DFT results

| Crystal | Symmetry | Case | Functional | Remark | Result |
|---|---|---|---|---|---|
| atomic O adsorbed on amorphous HfO2 with 6.7 F per nm² | - | coverage 0.84 per nm² | r2SCAN+rVV10 | one small patch, and a learned potential made the glass; the surface is metastable, as it has a lower form; a bond of the surface opens | surface deformation energy 1.64 eV; interaction energy (E$_{int}$) of the distorted fragments, adsorbate and surface -4.11 eV; E$_{ads}$,nl (nonlocal dispersion part of the adsorption energy) -0.10 eV; change in zero-point energy upon adsorption 0.09 eV; highest adsorbate harmonic frequency 927 1/cm |
| lead zirconate titanate 50/50 | R3m | Ni in an interstitial position | HSE06 | a lower state may be missing; less sure for a partly filled d or f shell; the host's gap is unsure; this method missed its lab check | (3+/4+) transition level above the valence band 0.41 eV; (3+/4+) transition level below the conduction band 3.52 eV; (2+/3+) triple donor level above the valence band 1.00 eV; (2+/3+) triple donor level below the conduction band 2.93 eV; (+/2+) double donor level above the valence band 2.09 eV; (+/2+) double donor level below the conduction band 1.84 eV |
| the reaction Ru(CH3)* + H* → Ru* + CH4* on Ru(0001) | - | - | harmonic transition-state theory on RPBE//rev-vdW-DF2 | only an estimate, as no saddle converged | log₁₀(k$_{1}$/s⁻¹), forward step, per site with θ = 1 for each adsorbed reactant, T = 200 °C 3.9; log₁₀(k$_{1}$/s⁻¹), forward step, per site with θ = 1 for each adsorbed reactant, T = 300 °C 5.5; log₁₀(k$_{1}$/s⁻¹), forward step, per site with θ = 1 for each adsorbed reactant, T = 400 °C 6.6; base-10 logarithm of the per-site reverse rate constant in s⁻¹ at 300 °C and unit coverages 6.9 |
| amorphous SiO$_{2}$ film surface with an areal OH density of 4.1/nm² | - | reaction [C2H2N3]* + Mo(CO)6 → [C2H2N3]Mo(CO)5* + CO at a full inhibitor layer of 1,2,4-triazole (bound by triazole + OH* → C2H2N3* + H2O; 3.4 per nm²), 1.45 nm² cell | HSE06-D3(BJ)//r2SCAN+rVV10 | not checked against measurements; one patch of a glass that a learned potential made; the slab has a lower form | ΔE$_{rxn}$ (separated reactants → adsorbed products) -0.02 eV; ΔE$_{r}$ for non-interacting reactants going to non-interacting products 0.19 eV |
| surface reaction Al(CH$_{3}$)$_{2}$BrCl* + TiBr$_{3}$* ⟶ Ti(CH$_{3}$)Br$_{3}$* + Al(CH$_{3}$)BrCl* on the Al-terminated Al$_{3}$Ti(110) slab | - | - | harmonic transition-state theory on RPBE//rev-vdW-DF2 | the saddle is only one stage's, and another may be higher; DFT didn't follow the whole path | base-10 logarithm of the per-site reverse rate constant in s⁻¹ at 300 °C and unit coverages 1.1 |
| PbS | Fm-3m | cleavage on the (100) plane, cut between atomic planes 2.99 Å apart, with Pb and S outermost on both sides | r2SCAN | - | broken-bond density 11.2 per nm²; elastic stiffness C′_33 (x′_3 along the plane normal) 138 GPa |
| low-density a-InGaZnO$_{4}$ model with ρ = 5.24 g·cm⁻³ | - | O atom (bonded to 2 In and 2 Zn; 3.63 Å from the defect) at interstitial H (charge -1; as a hydroxyl; nearest metals Ga at 2.5 Å, In at 2.6 Å, In at 2.8 Å, In at 2.8 Å and In at 3.1 Å) | r2SCAN | not checked against measurements; a learned potential made the glass; metals trap two of the electrons, and in HSE06 such forms are almost never as stable as charge +1; without the cell's charged background, about 0.2 eV higher per unit of positive charge; with the core hole its sign may differ | O 1s XPS binding energy shift (initial-state approximation) referenced to the mean of all O sites in the defect-free film 0.09 eV; ΔE$_{B}$(O 1s, initial state) with respect to the same site in the defect-free cell -0.03 eV |
| clean Rh(111) | - | C atom (in CH3; bonded to 3 H, and to 3 Rh of the surface; one of 2 alike) of reacted InMe3 (split into CH3In (on Rh) and 2 × CH3 (on Rh)), coverage 1.01 per nm² | PBEsol ΔSCF on r2SCAN+rVV10 geometries | not checked against measurements; other products may be lower | work-function-corrected C 1s BE shift (adsorbate-free surface Φ added) relative to C coordinated to 3 H and one In in trimethylindium (TMI) vapor 0.03 eV |